Simulation summary

Crystal & Space group & Theory & Atomic volume at 300 K with phonon contributions (PBEsol) [Å^3/atom] \\
\hline
Ti15Mn8Co8Ga & F-43m & PBEsol, at 300 K with vibrations & 12.60 \\